* palladium tin antimonide Pd2Sn4Sb in No. 166: OFR2 density of states within about 0.2 eV of the Fermi level 0.507 states/eV per atom
* Ca6As3O2 in No. 69: r2SCAN lattice constant a 6.478 Å, lattice constant b 6.479 Å, lattice constant c 23.47 Å